* HoPd2Si (space group Pnma): DFT (r2SCAN) bare intraband plasma frequency ħω_p 2.50 eV, minimum unscreened plasma energy over polarizations 1.99 eV, lowest volume plasmon energy Ep 15.53 eV, percentage of solar radiation absorbed by an opaque slab 46 %, daylight transmittance of a 10 nm film 24 %, width of the energy range where the principal components of Re ε differ in sign 0.00 eV
* orthorhombic HfIrGa (space group Pnma): DFT (r2SCAN) bare intraband plasma frequency ħω_p 4.19 eV, minimum unscreened plasma energy over polarizations 3.29 eV, lowest volume plasmon energy Ep 19.39 eV, percentage of solar radiation absorbed by an opaque slab 44 %, daylight transmittance of a 10 nm film 28 %, width of the energy range where the principal components of Re ε differ in sign 0.00 eV
* Ti5NbRh6 (space group Immm): DFT (r2SCAN) bare intraband plasma frequency ħω_p 3.46 eV, minimum unscreened plasma energy over polarizations 3.24 eV, lowest volume plasmon energy Ep 11.38 eV, localized surface plasmon resonance quality factor −ε1/ε2 at 633 nm 0.05, percentage of solar radiation absorbed by an opaque slab 39 %, daylight transmittance of a 10 nm film 19 %
* Sr2Rh4Ge3Sb (space group P-4m2): DFT (r2SCAN) bare intraband plasma frequency ħω_p 3.59 eV, minimum unscreened plasma energy over polarizations 2.11 eV, lowest volume plasmon energy Ep 14.71 eV, localized surface plasmon resonance quality factor −ε1/ε2 at 633 nm 0.63, percentage of solar radiation absorbed by an opaque slab 40 %, daylight transmittance of a 10 nm film 38 %
* orthorhombic Mg6NiRh5 (space group Immm): DFT (r2SCAN) bare intraband plasma frequency ħω_p 6.05 eV, minimum unscreened plasma energy over polarizations 5.77 eV, lowest volume plasmon energy Ep 15.19 eV, localized surface plasmon resonance quality factor −ε1/ε2 at 633 nm 0.46, percentage of solar radiation absorbed by an opaque slab 33 %, daylight transmittance of a 10 nm film 31 %
* rhombohedral Ta2V3Al (space group R-3m): DFT (r2SCAN) bare intraband plasma frequency ħω_p 3.88 eV, lowest volume plasmon energy Ep 20.14 eV, localized surface plasmon resonance quality factor −ε1/ε2 at 633 nm 0.03, percentage of solar radiation absorbed by an opaque slab 37 %, daylight transmittance of a 10 nm film 18 %, width of the energy range where the principal components of Re ε differ in sign 0.00 eV
* orthorhombic Ca3Pd3Au (space group Cmcm): DFT (r2SCAN) bare intraband plasma frequency ħω_p 3.41 eV, minimum unscreened plasma energy over polarizations 3.27 eV, lowest volume plasmon energy Ep 9.04 eV, localized surface plasmon resonance quality factor −ε1/ε2 at 633 nm 0.30, percentage of solar radiation absorbed by an opaque slab 43 %, daylight transmittance of a 10 nm film 39 %
* tetragonal YRuPtSi2 (space group I-4m2): DFT (r2SCAN) bare intraband plasma frequency ħω_p 4.34 eV, minimum unscreened plasma energy over polarizations 3.78 eV, lowest volume plasmon energy Ep 17.69 eV, percentage of solar radiation absorbed by an opaque slab 46 %, daylight transmittance of a 10 nm film 28 %, width of the energy range where the principal components of Re ε differ in sign 0.00 eV
* orthorhombic Ca3Ag2 (space group Immm): DFT (r2SCAN) bare intraband plasma frequency ħω_p 4.76 eV, minimum unscreened plasma energy over polarizations 3.45 eV, lowest volume plasmon energy Ep 4.06 eV, transparency window width above the plasmon energy 0.00 eV, localized surface plasmon resonance quality factor −ε1/ε2 at 633 nm 1.8, percentage of solar radiation absorbed by an opaque slab 25 %
* rhombohedral Sc3HfZr4N8 (space group R-3m): DFT (r2SCAN) bare intraband plasma frequency ħω_p 6.57 eV, minimum unscreened plasma energy over polarizations 6.00 eV, lowest volume plasmon energy Ep 2.62 eV, transparency window width above the plasmon energy 0.19 eV, localized surface plasmon resonance quality factor −ε1/ε2 at 633 nm 5.4, percentage of solar radiation absorbed by an opaque slab 23 %
* orthorhombic Hf2Zr3Rh3 (space group Immm): DFT (r2SCAN) bare intraband plasma frequency ħω_p 3.95 eV, minimum unscreened plasma energy over polarizations 2.75 eV, lowest volume plasmon energy Ep 12.61 eV, localized surface plasmon resonance quality factor −ε1/ε2 at 633 nm 0.33, percentage of solar radiation absorbed by an opaque slab 38 %, daylight transmittance of a 10 nm film 26 %
* tetragonal ordered Ta0.2Nb0.8Rh (space group P4/mmm): DFT (r2SCAN) bare intraband plasma frequency ħω_p 7.18 eV, minimum unscreened plasma energy over polarizations 6.87 eV, lowest volume plasmon energy Ep 9.95 eV, percentage of solar radiation absorbed by an opaque slab 34 %, daylight transmittance of a 10 nm film 12 %, width of the energy range where the principal components of Re ε differ in sign 0.00 eV
* trigonal TaBS (space group P-3m1): r2SCAN+rVV10 bare intraband plasma frequency ħω_p 2.96 eV, minimum unscreened plasma energy over polarizations 0.64 eV, lowest volume plasmon energy Ep 22.81 eV, percentage of solar radiation absorbed by an opaque slab 55 %, daylight transmittance of a 10 nm film 39 %, width of the energy range where the principal components of Re ε differ in sign 0.00 eV
* cubic MgCuAgZn (space group F-43m): DFT (r2SCAN) bare intraband plasma frequency ħω_p 8.94 eV, lowest volume plasmon energy Ep 9.80 eV, localized surface plasmon resonance quality factor −ε1/ε2 at 633 nm 3.3, percentage of solar radiation absorbed by an opaque slab 19 %, daylight transmittance of a 10 nm film 53 %, avg. Im ε_inter for λ from 800 to 2500 nm 8.0
* ZnIn2Sn (space group P4/mmm): DFT (r2SCAN) bare intraband plasma frequency ħω_p 10.06 eV, lowest volume plasmon energy Ep 11.73 eV, localized surface plasmon resonance quality factor −ε1/ε2 at 633 nm 1.7, percentage of solar radiation absorbed by an opaque slab 11 %, daylight transmittance of a 10 nm film 11 %, width of the energy range where the principal components of Re ε differ in sign 0.00 eV
* YTi2Ga2 (space group I4/mmm): DFT (r2SCAN) bare intraband plasma frequency ħω_p 3.29 eV, minimum unscreened plasma energy over polarizations 2.85 eV, lowest volume plasmon energy Ep 14.96 eV, percentage of solar radiation absorbed by an opaque slab 46 %, daylight transmittance of a 10 nm film 32 %, width of the energy range where the principal components of Re ε differ in sign 0.00 eV
* monoclinic YHf5N6 (space group C2/m): DFT (r2SCAN) bare intraband plasma frequency ħω_p 7.39 eV, minimum unscreened plasma energy over polarizations 7.09 eV, lowest volume plasmon energy Ep 3.17 eV, transparency window width above the plasmon energy 0.13 eV, localized surface plasmon resonance quality factor −ε1/ε2 at 633 nm 9.3, percentage of solar radiation absorbed by an opaque slab 11 %
* monoclinic TaRhPt3 (space group C2/c): DFT (r2SCAN) bare intraband plasma frequency ħω_p 3.35 eV, minimum unscreened plasma energy over polarizations 2.77 eV, percentage of solar radiation absorbed by an opaque slab 37 %, daylight transmittance of a 10 nm film 16 %, width of the energy range where the principal components of Re ε differ in sign 0.00 eV, avg. Im ε_inter for λ from 800 to 2500 nm 56
* Zr5AuSb3 (space group P63/mcm): DFT (r2SCAN) bare intraband plasma frequency ħω_p 2.76 eV, minimum unscreened plasma energy over polarizations 2.17 eV, lowest volume plasmon energy Ep 16.30 eV, percentage of solar radiation absorbed by an opaque slab 46 %, daylight transmittance of a 10 nm film 28 %, width of the energy range where the principal components of Re ε differ in sign 0.00 eV
* monoclinic ScPt2Zn2 (space group P21/m): DFT (r2SCAN) bare intraband plasma frequency ħω_p 4.68 eV, minimum unscreened plasma energy over polarizations 3.87 eV, lowest volume plasmon energy Ep 12.46 eV, localized surface plasmon resonance quality factor −ε1/ε2 at 633 nm 0.05, percentage of solar radiation absorbed by an opaque slab 41 %, daylight transmittance of a 10 nm film 27 %
* rhombohedral Ca3Pt7B2 (space group R-3m): DFT (r2SCAN) bare intraband plasma frequency ħω_p 3.17 eV, minimum unscreened plasma energy over polarizations 2.70 eV, localized surface plasmon resonance quality factor −ε1/ε2 at 633 nm 0.46, percentage of solar radiation absorbed by an opaque slab 39 %, daylight transmittance of a 10 nm film 28 %, width of the energy range where the principal components of Re ε differ in sign 0.00 eV
* orthorhombic CsRb2Te2 (space group Cmcm): r2SCAN+rVV10 bare intraband plasma frequency ħω_p 1.92 eV, minimum unscreened plasma energy over polarizations 0.01 eV, lowest volume plasmon energy Ep 1.46 eV, interband threshold energy Eib 2.57 eV, transparency window width above the plasmon energy 1.11 eV, percentage of solar radiation absorbed by an opaque slab 78 %
* tetragonal Sr2IrPd3Ge4 (space group P-4m2): DFT (r2SCAN) bare intraband plasma frequency ħω_p 4.58 eV, minimum unscreened plasma energy over polarizations 2.30 eV, lowest volume plasmon energy Ep 13.30 eV, localized surface plasmon resonance quality factor −ε1/ε2 at 633 nm 0.67, percentage of solar radiation absorbed by an opaque slab 36 %, daylight transmittance of a 10 nm film 38 %
* tetragonal FeCo4 (space group I4/mmm): DFT (r2SCAN) bare intraband plasma frequency ħω_p 7.49 eV, minimum unscreened plasma energy over polarizations 7.15 eV, lowest volume plasmon energy Ep 15.51 eV, localized surface plasmon resonance quality factor −ε1/ε2 at 633 nm 0.06, percentage of solar radiation absorbed by an opaque slab 31 %, daylight transmittance of a 10 nm film 27 %